DFT results

- gas-phase reaction Zr(MeCp)Br3 → Zr(MeCp)Br2 + Br: PBE0-D3(BJ) Zr-Br distance to the leaving ligand in the reactant 2.511 Å, total Wiberg-Mayer bond order to the leaving ligand 1.00, relaxed force constant of the bond that breaks 178 N/m, Bader charge on the leaving ligand in the reactant -0.60 e, electronic dissociation energy to unrelaxed fragments 439 kJ/mol
- polar orthorhombic (Pca21) HfO2 with La on 6.25% of the cation sites and Nb on 6.25% of the cation sites, (001) film at +2% biaxial strain, one quasi-random Hf28La2Nb2O64 cell, single domain, axis 1 the long one and 3 along the polarization as counted from fluorite: r²SCAN+rVV10 (remark: not checked against measurements) piezoelectric constant d33,f of a clamped film (along its normal) -7.09 pm/V
- a-In–Ga–Zn–O with cation ratio In:Ga:Zn = 1:4:1, Ga atom (with a share of the trapped electrons; neighbours O at 1.92, 1.94 and 1.96 Å; nearest metal In at 2.74 Å; 1.7 Å from the defect) at an O vacancy holding one H (charge -1; as H on metal; the missing O was bonded to 1 In and 2 Ga; nearest metals Ga at 1.7 Å, In at 1.8 Å, Ga at 2.3 Å, Ga at 3.2 Å and Ga at 3.3 Å): LAK ΔSCF on r²SCAN geometries (remark: not checked against measurements; a learned potential made the glass; metals trap two of the electrons, and in HSE06 such forms are almost never as stable as charge +1; without the cell's charged background, about 0.2 eV higher per unit of positive charge) core-level Ga 2p binding-energy shift (relative to its element's mean in the defect-free film) -0.58 eV
- fragmentation of gaseous MgI(NH2) into MgI and NH2⁻ upon electron capture: PBE0-D3(BJ)//ωB97X-D3(BJ) (remark: not checked against measurements) thermochemical threshold energy at 0 K 2.77 eV
- clean (100) face of TiN versus amorphous Si3N4 carrying 4.3 NH2 and 4.3 NH groups per square nanometer, initial uptake of bis(cyclopentadienyl)ruthenium after the inhibitor 3-hexyne (100 Pa; a layer with a one-molecule gap in each cell wherever it stays), precursor pressure of 10 Pa: transition-state theory on optB88-vdW//r²SCAN+rVV10 (no better than guessing on published processes) (remark: r2SCAN+rVV10 missed its lab check on sticking probabilities; first steps on ideal surfaces, not a film's selectivity; one patch of a glass that a learned potential made; the limits are for a further step that takes 1 s or no time; the slab has a lower form; this approach missed its lab check on selectivity; uptake on TiN(100) is rough) lower limit of log10 of the uptake rate on TiN(100) over that on Si3N4 (150 °C) 10.7, lower limit of log10 of the uptake rate on TiN(100) over that on Si3N4 (250 °C) 8.8, lower limit of log10 of the uptake rate on TiN(100) over that on Si3N4 (350 °C) 7.6, upper limit of log10 of the uptake rate on TiN(100) over that on Si3N4 (150 °C) 13.4, upper limit of log10 of the uptake rate on TiN(100) over that on Si3N4 (250 °C) 11.0, upper limit of log10 of the uptake rate on TiN(100) over that on Si3N4 (350 °C) 9.4
- Ta (Im-3m), under a constant hydrostatic tension of 2 GPa, in tension along [111], other stresses relaxed, stress and strain counted from the hydrostatic state: r²SCAN (remark: the structure may change to another form before the highest stress; past the first instability in r2SCAN) distance between the Ta-Ta neighbours that the load stretches most (at 35% tensile strain) 3.875 Å, distance between the Ta-Ta neighbours that the load stretches most (at 37.5% tensile strain) 3.946 Å, distance between the Ta-Ta neighbours that the load stretches most (at 40% tensile strain) 4.018 Å, distance between the Ta-Ta neighbours that the load stretches most (at 42.5% tensile strain) 4.090 Å
- an isolated pair of neutral Mg and Co atoms, lowest electronic state found, relative to the separate atoms: scalar-relativistic PBE0 (remark: not checked against measurements) interaction energy (0.45 Å apart) 875.3 eV, interaction energy (0.5 Å apart) 641.7 eV, interaction energy (0.6 Å apart) 369.1 eV, interaction energy (0.7 Å apart) 226.7 eV, interaction energy (0.8 Å apart) 140.6 eV, interaction energy (0.9 Å apart) 85.93 eV
- amorphous In-Ga oxide (In:Ga = 3:1), Ga atom (bonded to 4 O; 3.51 Å from the defect) at an O vacancy (charge +2; the missing O was bonded to 3 In; nearest metals In at 2.3 Å, In at 2.5 Å, In at 2.6 Å, In at 2.6 Å and Ga at 3.5 Å): r²SCAN (remark: such values missed their lab check; a learned potential made the glass) quadrupole coupling C_Q of ⁷¹Ga -17.6 MHz, field-gradient asymmetry η 0.62
- one fluorine atom introduced into the amorphous Mo2C structure, in one cell, at the highest saddle of the easiest endless path, with nearby atoms Mo 2.04, Mo 2.12, Mo 2.28, C 2.30, Mo 2.50, Mo 2.58 Å away, without zero-point energy: PBEsol on rescaled r²SCAN geometries (remark: not checked against measurements; a site's energy may be too low, if the glass itself settled; a most stable site has a host atom moved to another place, and a lower one may have been missed; for H in metallic glasses such barriers are mostly above the measured ones; a learned potential made the glass) activation energy of diffusion 2.27 eV
- N on O's site in amorphous In-Ga-Zn oxide (In:Ga:Zn = 3:2:1), at an O site originally bonded to Ga at 1.88 Å, Zn at 1.98 Å, In at 2.36 Å, In at 2.58 Å: HSE06 (relaxed in HSE06) (remark: a learned potential made the glass; not checked against measurements, and a related check on crystals missed; one site in one model) transition level below conduction band (0/-1) 1.14 eV, transition level above valence band (0/-1) 1.36 eV
- gas-phase reaction Ir(thd)(cod) + H2 → IrH(cod) + Hthd, cod: 1,5-cyclooctadiene, thd: 2,2,6,6-tetramethyl-3,5-heptanedionato: ωB97M-V (remark: not checked against measurements; the saddle lies below the separated products; oxidative addition wasn't searched) activation enthalpy at 298 K (one step, from separated reactants) 117.3 kJ/mol, Gibbs energy of activation at 298 K and 1 bar (one step, from separated reactants) 147 kJ/mol, Gibbs energy of activation at 500 K and 1 bar (one step, from separated reactants) 169 kJ/mol, Gibbs energy of activation at 700 K and 1 bar (one step, from separated reactants) 193 kJ/mol, activation entropy at 298 K and 1 bar (one step, from separated reactants) -100 J/(mol K)
- CH3CH2OH(ads) → CH3CHOH(ads) + H(ads) on Rh(111) at a Cl precoverage of 6.0 nm⁻², cell cross-section 1.01 nm^2: harmonic transition-state theory on r²SCAN+rVV10//rev-vdW-DF2 (remark: the same calculation in rev-vdW-DF2 missed its lab check on clean surfaces' barriers; any barrier to entering the layer is left out; the slab's lower magnetic state isn't used) log10 of the reaction probability per collision from the gas (300 °C, if the layer doesn't block it) -1.8
- Al0.25Ga0.75N(0001) with co-adsorbed H on surrounding sites, reaction NH2* + H* → NH3(g) (recombinative desorption) at two neighbouring top atoms (Ga-NH2 and Ga-H), fractional H surface coverage 0.75, slab supercell with 1.04 nm² surface area per side: transition-state theory on rev-vdW-DF2//r²SCAN+rVV10 (remark: r2SCAN+rVV10 missed its lab check on barriers; one random arrangement of the alloy; the products lie above the transition state; the surface rearranged as it relaxed) log10 of the rate constant of crossing the barrier in s⁻¹ (700 °C) 6.7, log10 of the rate constant of crossing the barrier in s⁻¹ (900 °C) 7.9, log10 of the rate constant of crossing the barrier in s⁻¹ (1100 °C) 8.8
- (10-10)-oriented 180° domain wall in ZnSe with the wurtzite structure, IDB* (zigzag) inversion domain wall, biaxial strain +3% normal to the polar axis: r²SCAN+rVV10 (remark: this method missed its lab check) expansion across the wall 9 pm
- the gas-phase dissociative electron attachment e⁻ + Me2S → CH3SCH2 + H⁻, parent molecule: dimethyl sulfide: PBE0-D3(BJ)//ωB97X-D3(BJ) (remark: not checked against measurements) thermochemical threshold energy at 0 K 3.22 eV
- gaseous WClBr, name: bromochlorotungsten: ωB97M-V//ωB97X-D3(BJ) (remark: the singlet is spin-contaminated, so the true gap may differ much; a ground state's spin is unsure) electronic energy of the singlet relative to the quintet 0.45 eV